DFT (r2SCAN) predicts that vacancy-mediated migration of indium in tantalum(III) nitride (space group P-6m2) (replacing nitrogen, with a nitrogen-site vacancy as its partner) (remark: not checked against measurements; a structure wasn't relaxed in its final electronic state; activation energies built on it missed their lab check) has a barrier to migration parallel to the (001) plane of 4.26 eV, an upper bound on the migration barrier for three-dimensional diffusion of 4.80 eV and a highest transition-state energy among the impurity hops, referenced to the ground-state impurity–vacancy complex of 2.53 eV.
hybrid DFT (HSE06) predicts that an O vacancy with added N near the interface of monoclinic HfO2(001) on amorphous SiO2 (0.7 Å into the monoclinic HfO2 from interface 1) (remark: one site in one model; the defect moves or rebonds away from this site) has a total spin magnetization in charge state +4 of 1 Bohr magnetons, a shortest bond distance from the N atom, to a neighbouring O, charge state +4 of 1.272 Å, an intrinsic atomic orbital (IAO) partial charge of N in charge state +4 of 0.12 e and a largest Hirshfeld-projected spin on any one atom, an N atom, charge state +4 of 0.49 Bohr magnetons.
G0W0@r2SCAN + r2SCAN+rVV10 relaxation energies gives Pt on Zn's site in ZnTe (space group F-43m) (remark: spin-orbit coupling matters here, and is left out; less sure for a partly filled d or f shell; not converged with the cell's size; not checked against measurements) a (-1/-2) thermodynamic transition level above the valence band edge of 1.93 eV.
transition-state theory on HSE06-D3(BJ)//r2SCAN+rVV10 predicts that the etch step (*Si)(*SiH)2Si(OCH3) + HF(g) → (*Si)(*SiH)SiF(OCH3) + *SiH2 (HF breaking the Si-Si chain bond) on hydrogen-terminated silicon (110) with one Si-H bond per top-layer atom (1.25 nm² surface cell) (remark: r2SCAN+rVV10 missed its lab check on barriers) has a log base 10 of the number of barrier crossings per second per open site from the gas at 25 °C and 1 Torr of -24.2, a log base 10 of the number of barrier crossings per second per open site from the gas at 250 °C and 1 Torr of -12.7, a log base 10 of the number of barrier crossings per second per open site from the gas at 600 °C and 1 Torr of -6.4, a log10 k (k in s⁻¹, reaction from the adsorbed state, 25 °C) of -18.9, a log10 k (k in s⁻¹, reaction from the adsorbed state, 250 °C) of -5.4 and a log10 k (k in s⁻¹, reaction from the adsorbed state, 600 °C) of 1.8.
DFT (r2SCAN) gives a Ga atom (bonded to 5 O; to 4 O without the defect; 2.40 Å from the defect) at interstitial H (charge -1; as a hydroxyl; nearest metals Ga at 2.4 Å, Zn at 2.7 Å, Ga at 2.7 Å, Ga at 3.0 Å and Zn at 3.1 Å) in amorphous Ga-Zn oxide (Ga:Zn = 2:1) (remark: such values missed their lab check; a learned potential made the glass; metals trap two of the electrons; the sign means little, as η is near 1) a C_Q (e²qQ/h) of ⁷¹Ga of 14.9 MHz and an electric field gradient asymmetry parameter of 0.99.
LAK ΔSCF on r2SCAN geometries predicts that a Pt atom (bonded to 1 N at 2.04 Å and 7 Pt at 2.66 to 2.96 Å; bonded to the added N; in the electrode's outer plane) at interstitial N (1.2 Å outside the electrode's outer plane) in a stack of Pt(111)/m-HfO2(010)/Pt(111) MIM stack (remark: atoms' shifts narrowly missed their lab check; one small model of the interface) has a Pt 4f XPS chemical shift from the mean line of the electrode interior in the defect-free stack of 0.66 eV.
r2SCAN on r2SCAN+rVV10 geometries gives intact adsorbed Sn(NMe2)4 on pristine MgO (100) facet (surface coverage 0.71 nm⁻²) a change in vacuum level on adsorption (after minus before) of -0.07 eV.
LAK with a full core hole on r2SCAN geometries gives an O atom (of a hydroxyl; neighbours Zn at 2.02 Å (which has 4 O), In at 2.12 Å (5 O); H at 0.978 Å; 0.98 Å from the defect) at interstitial H (charge +1; as a hydroxyl; nearest metals Zn at 2.4 Å, In at 2.4 Å, Zn at 2.6 Å, Ga at 2.7 Å and Zn at 2.9 Å) in amorphous In-Ga-Zn-O (In:Ga:Zn = 2:2:1) (broadening width 1 eV, energies corrected to reproduce the experimental peak in ZnO) (remark: not checked against measurements; a learned potential made the glass) an O K-edge absorption cross section at the 1st of 2 peaks of 1.24 Mb and an O K-edge absorption cross section at the 2nd of 2 peaks of 0.45 Mb.